DFT results

hexagonal Sr₃AlN₃ in P6₃/m
functional: r²SCAN
highest phonon frequency: 741 cm-1
highest longitudinal phonon frequency at gamma: 741 cm-1
mean phonon frequency: 287 cm-1
Debye temperature of the mean phonon frequency: 551 K
widest phonon gap: 154 cm-1
zero point energy: 53.5 meV/atom

orthorhombic Ba₂SeS in Pmmn
functional: r2SCAN+rVV10
highest phonon frequency: 240 cm-1
highest longitudinal phonon frequency at gamma: 240 cm-1
mean phonon frequency: 115 cm-1
Debye temperature of the mean phonon frequency: 221 K
widest phonon gap: 0 cm-1
zero point energy: 21.4 meV/atom